Calculated properties

* Pd₃Ni₃Ag₂AuIn₆ (space group R3, rhombohedral): r²SCAN+rVV10 formation energy from the elements -0.26 eV per atom
* LiNi₃C (space group Pm-3m, cubic): RPA@PBEsol (remark: doubtful: it includes the strain energy of another functional's geometry) formation energy from the elements 0.00 eV per atom
* W₂Ru₄IrPt (space group P1, triclinic): PBEsol formation energy from the elements -0.26 eV per atom
* CoNi₂Si₆ (space group I4/mmm, tetragonal): PBEsol formation energy from the elements -0.53 eV per atom
* In₂CuTiS₄ (space group Amm2, orthorhombic): LDA formation energy from the elements -0.64 eV per atom
* TiZnGa (space group P6₃/mmc, hexagonal): LDA formation energy from the elements -0.40 eV per atom
* Au₂In₃Sb₂ (space group Fmm2, orthorhombic): SevenNet-0 (machine-learned potential) (remark: doubtful: it relaxed to a cell whose proportions differ from the given one's by over 8%) formation energy from the elements -0.02 eV per atom
* Ti4CoGa3 (space group Pmm2): r²SCAN formation energy from the elements -0.43 eV per atom
* Au₄TeSeS₆ (space group P1, triclinic): WC (remark: doubtful: it includes the strain energy of another functional's geometry) formation energy from the elements 0.16 eV per atom
* Tl₈Al (space group I4/mmm, tetragonal): LDA formation energy from the elements 0.07 eV per atom
* Sc₄Au₃Cu (space group P4/mmm, tetragonal): MACE-MPA-0 (machine-learned potential) formation energy from the elements -0.67 eV per atom
* FeCoAl₂ (space group P4/mmm, tetragonal): PBEsol formation energy from the elements -0.49 eV per atom